Formula, System, Method, Remark, ΔG‡ at 25 °C (maximum rise in G from the reactants or any prior minimum) [kJ mol⁻¹], Base-10 logarithm of the per-bond Eyring rate (s⁻¹) in neat water at 25 °C
the aqueous cleavage of the Sn-O bond of Sn(CH3)2(OH)-OSn(OH)2CH3 (a cluster model of a tin-oxo resist) by water, "3 further explicit waters, in pure water, hydrolysis", r2SCAN-D4/SMD//B3LYP-D4, "this method missed its lab check; rough, as its top isn't a saddle; the metal has fewer neighbors than in many solids, so may react far more easily than its film; the metal may hold too few waters; ωB97M-V's barriers on metals are below measured ones; forms with a further bridge, which can be much lower, were left out", 27.6, 8.0
silicon nitride wet-etch step in which H2O cleaves the Si-N bond of the model cluster SiF₃-NHSiH₃ in aqueous solution, "in water alone, 1 additional explicit solvent water, associative mechanism", PBE0-D3(BJ)/SMD//B3LYP-D4, this method missed its lab check; ωB97M-V's Si-N barriers are far below those from measured etch rates, 55.7, 3.0